Computed values

According to DFT (PBEsol), Li2NbBiO6 (space group R3) (remark: doubtful) has a hole mass (harmonic mean over directions) of 2.518 m_e. At the DFT (PBEsol) level, Zn2Sn2P3As (space group C2) (+2% biaxial strain in the (010) plane, other dimensions held) shows a hole mass (harmonic mean over directions) of 0.093 m_e, an energy relative to the unstrained cell of 8.215 meV/atom and a mean in-plane stress, positive in tension of 2.888 GPa. At the GFN1-xTB (tight binding) level, ordered Hf0.25Ti0.75O2 (space group Immm, no. 71) shows a hole mass (harmonic mean over directions) of 0.797 m_e. At the DFT (PBEsol) level, ordered Ba0.5Sr0.5ZrO3 (space group Amm2, no. 38) (uniaxially strained by -2.4% along [001]) (remark: doubtful) shows a hole mass (harmonic mean over directions) of 1.233 m_e. At the DFT (r2SCAN) level, cristobalite-type BPO4 (space group I-4, no. 82) (remark: doubtful) shows a hole mass (harmonic mean over directions) of 3.662 m_e. According to PBE+D3, Ga2AlAs2P (space group I-4m2) has a hole mass (harmonic mean over directions) of 0.163 m_e, a shear modulus (Hill average) of 44.12 GPa, a Young's modulus (Hill average) of 109.6 GPa, an elastic constant C11 of 138.5 GPa and an elastic constant C12 of 24.02 GPa. At the DFT (r2SCAN) level, YSc4N5 (space group C2/m, no. 12) shows a hole mass (harmonic mean over directions) of 0.356 m_e. According to r2SCAN+D3(BJ), WMo3S4Se4 (space group P3m1) (-2% biaxial strain in the (0001) plane) has a hole mass (harmonic mean over directions) of 1.187 m_e, an energy relative to the unstrained cell of 13.28 meV/atom and a mean in-plane stress, positive in tension of -5.605 GPa. At the PBE+D3(BJ) level, ordered Sn0.5Ge1.5SiN4 (space group Pm, no. 6) (uniaxially strained by +1.6% along [100]) (remark: doubtful) shows a hole mass (harmonic mean over directions) of 1.798 m_e. According to DFT (PBEsol), Zn6SeTe5 (space group P3m1) has a hole mass (harmonic mean over directions) of 0.218 m_e. At the DFT (PBE) level, ordered In0.5Al0.5N (space group P3m1, no. 156) shows a hole mass (harmonic mean over directions) of 0.439 m_e. According to DFT (r2SCAN), Cd3SSe2 (space group Cm, no. 8) (uniaxially strained by -0.5% along [001]) has a hole mass (harmonic mean over directions) of 0.331 m_e, an energy relative to the unstrained cell of 0.158 meV/atom and a uniaxial stress, positive in tension of -0.286 GPa. At the DFT (PBEsol) level, Ga2Al2GeO8 (space group C2/m) (at 6 GPa) shows a hole mass (harmonic mean over directions) of 2.610 m_e. According to DFT (PBE), Sc4InN5 (space group R-3m) has a hole mass (harmonic mean over directions) of 0.397 m_e. According to DFT (r2SCAN), AlB3N4 (space group P-4m2, no. 115) (biaxial ε_∥ = -1.5%, (110) plane) has a hole mass (harmonic mean over directions) of 0.806 m_e, an energy relative to the unstrained cell of 7.135 meV/atom and a mean in-plane stress, positive in tension of -10.82 GPa. At the GLLB-SC level, Hf2SiN4 (space group R3m, no. 160) (remark: doubtful) shows a hole mass (harmonic mean over directions) of 0.822 m_e. At the RPBE+D3 level, CuSbTe2 (space group Pnma, no. 62) (remark: doubtful: the gap is so narrow that the bands may be inverted) shows a hole mass (harmonic mean over directions) of 0.432 m_e. At the optB88-vdW level, AsCl3 (space group R-3) (at 1 GPa) shows a hole mass (harmonic mean over directions) of 2.841 m_e. At the DFT (PBEsol) level, ordered CuIn0.5Al0.5O2 (space group C2/m, no. 12) (remark: doubtful) shows a hole mass (harmonic mean over directions) of 2.958 m_e. At the LAK level, half-Heusler TiNiSi shows a hole mass (harmonic mean over directions) of 0.967 m_e. At the GFN1-xTB (tight binding) level, Y3Si6N11 (space group P4bm, no. 100) (at 3 GPa) (remark: doubtful) shows a hole mass (harmonic mean over directions) of 3.499 m_e. According to r2SCAN+rVV10, Th2N2BrCl (space group P21/m) (-3% biaxial strain in the (001) plane) has a hole mass (harmonic mean over directions) of 1.213 m_e, an energy relative to the unstrained cell of 18.24 meV/atom and a mean in-plane stress, positive in tension of -5.088 GPa. At the DFT (PBE) level, CaGeMoO6 (space group P312, no. 149) (remark: doubtful) shows a hole mass (harmonic mean over directions) of 2.477 m_e. According to PBE+D3(BJ), TiSn2S4Se2 (space group P-3m1, no. 164) (biaxial ε_∥ = +1.6%, (0001) plane) (remark: doubtful: the gap is so narrow that the bands may be inverted) has a hole mass (harmonic mean over directions) of 0.645 m_e. According to DFT (PBEsol), Sn2PO4Cl (space group Ama2, no. 40) (biaxial ε_∥ = -1.6%, (001) plane) has a hole mass (harmonic mean over directions) of 0.626 m_e, an energy relative to the unstrained cell of 2.830 meV/atom and a mean in-plane stress, positive in tension of -1.425 GPa. According to GLLB-SC, vacancy-ordered double perovskite Cs2TeCl6 (biaxial ε_∥ = -2%, (001) plane) (remark: doubtful) has a hole mass (harmonic mean over directions) of 2.183 m_e. At the DFT (PBEsol) level, LiBiSeTe (space group Pmn21) (+3% uniaxial strain along [001], other dimensions held) shows a hole mass (harmonic mean over directions) of 0.781 m_e, an energy relative to the unstrained cell of 2.938 meV/atom and a uniaxial stress, positive in tension of 1.184 GPa. At the DFT (PBEsol) level, InGaS3 (space group C2/m, no. 12) (biaxial ε_∥ = -0.5%, (001) plane) (remark: doubtful) shows a hole mass (harmonic mean over directions) of 0.961 m_e. According to DFT (PBEsol), Sn3Si7 (space group Imm2) (remark: doubtful: the gap is so narrow that the bands may be inverted) has a hole mass (harmonic mean over directions) of 0.151 m_e. According to r2SCAN+rVV10, ordered Cd0.25Zn0.75S0.25Te0.75 (space group Pmm2, no. 25) (remark: doubtful) has a hole mass (harmonic mean over directions) of 0.482 m_e. According to LAK, CaHfMoO6 (space group P312, no. 149) (remark: doubtful) has a hole mass (harmonic mean over directions) of 4.653 m_e. According to DFT (PBE), ordered Hg0.25Mg0.75S0.75Se0.25 (space group P3m1, no. 156) has a hole mass (harmonic mean over directions) of 0.337 m_e, a shear modulus (Hill average) of 17.25 GPa, a Young's modulus (Hill average) of 46.51 GPa, an elastic constant C11 of 75.88 GPa and an elastic constant C12 of 42.74 GPa.